Computed values

HSE06 ΔSCF on r²SCAN+rVV10 geometries run on clean (0001) surface of β-Si3N4, surface Si atom (bonded to 3 N, and to N of the adsorbate; 0.2 Å below the adsorbate-free surface's top heavy atom; one of 2 alike) beside the adsorbed product of the step Hf(NEtMe)4 → Hf(NEtMe)3* + NEtMe*, adsorption density 0.67 nm⁻² (remark: its lab check passed, but had no case like this; the surface is metastable, as it has a lower form; the product may have lower forms) finished: Si 2p3/2 core-electron binding energy (CEBE) from the adsorbate-free substrate's vacuum level on a scale anchored to one measured line = 107.35 eV, Si 2p3/2 CLS relative to the substrate component = 0.53 eV
r²SCAN ΔSCF on r²SCAN+rVV10 geometries run on α-cristobalite SiO2(101) with 4.9 Si-H per nm² (remark: its lab check passed, but had no case like this) finished: Si 2p3/2 core ionization energy at an interior site around 3 Å deep (from the vacuum level, calibrated to one experimental peak) = 108.38 eV, O 1s core ionization energy at an interior site around 3 Å deep (from the vacuum level, calibrated to one experimental peak) = 537.73 eV